Simulation summary

Formula & Symmetry & Method & Mean distance from Ta to its 10 nearest neighbours [Å] \\
\hline
tantalum titanium silicide Ta$_{3}$TiSi$_{8}$ & C222, No. 21 & r2SCAN meta-GGA & 2.705 \\